Computed values

crystal, symmetry, case, functional, remark, surface formation energy [J/m²]
(01-18)-oriented Pb3Te4 surface, #166, -, r2SCAN+rVV10, perhaps lowered by a distortion, 0.3
(110)-oriented W4TiHf surface, #216, -, r2SCAN meta-GGA, -, 3.2
(102)-oriented InCa2PN4 surface, #4, -, r2SCAN meta-GGA, -, 0.9
(0001)-oriented Sn3Zr5Si surface, #193, -, r2SCAN+rVV10, -, 1.9
(110)-oriented Bi2Rh3La2 surface, #199, -, r2SCAN+rVV10, -, 0.9
(012)-oriented As16S17 surface, #1, -, r2SCAN+rVV10, -, 0.1
NdRhCu, Pnma, (112) surface, r2SCAN meta-GGA, -, 1.2
Mg2HgO3, P-3m1, (10-10) surface, r2SCAN meta-GGA, perhaps lowered by a distortion, 0.9
(100)-oriented B1 titanium monoxide surface, -, -, r2SCAN meta-GGA, perhaps lowered by a distortion, 0.9
La2MgO4, Cmce, (111) surface, r2SCAN meta-GGA, -, 1.1
(100)-oriented BeHg4S5 surface, #82, -, r2SCAN+rVV10, -, 0.4
(001)-oriented NiNb4Ge surface, #97, spin-unpolarized, r2SCAN meta-GGA, -, 2.6
(112)-oriented Bi2CdSr surface, #139, -, r2SCAN+rVV10, -, 0.7
CsSbO3, R-3, (0001) surface, r2SCAN+rVV10, -, 0.1
AgZn6Ga6, Immm, (110) surface, r2SCAN meta-GGA, perhaps lowered by a distortion, 0.5
(20-1)-oriented Tl5As surface, #12, -, r2SCAN meta-GGA, -, 0.3
In2V2O7, Fd-3m, (210) surface, r2SCAN meta-GGA, perhaps lowered by a distortion, 0.8
(103)-oriented SnInCuSe4 surface, #74, -, r2SCAN meta-GGA, -, 0.4
(310)-oriented Sn2Cu2Ba surface, #12, -, r2SCAN+rVV10, -, 0.8
CaPb2UO6, P21/c, (001) surface, r2SCAN meta-GGA, -, 0.6
LiZn3Ga, P21/m, (010) surface, r2SCAN meta-GGA, -, 0.8
(110)-oriented Zn2Ti4O surface, #227, -, r2SCAN meta-GGA, -, 2.0
Sc3AlN2, P63/mmc, (10-11) surface, GGA-PBEsol, -, 1.6
(110)-oriented InNaSi2O6 pyroxene surface, -, -, r2SCAN meta-GGA, -, 1.0
(100)-oriented Al8Cu4Lu surface, #139, -, r2SCAN meta-GGA, -, 1.1
(110)-oriented cubic double perovskite strontium aluminum niobate surface, -, -, r2SCAN meta-GGA, -, 1.5
Zr2NiSi, P21/m, "(11-2) surface, no spin", r2SCAN meta-GGA, -, 1.7
(310)-oriented Au3Er3Sb4 surface, #220, -, r2SCAN+rVV10, -, 1.2
(2-1-12)-oriented PbBaTeO6 surface, #149, -, r2SCAN meta-GGA, -, 0.8
(120)-oriented HgAg2SiS4 surface, #31, -, r2SCAN+rVV10, perhaps lowered by a distortion, 0.3
(0001)-oriented Al2BaSb2O7 surface, #155, -, r2SCAN meta-GGA, may be polar, 1.8
(010)-oriented Ga3ZnMg3 surface, #12, -, r2SCAN meta-GGA, -, 0.9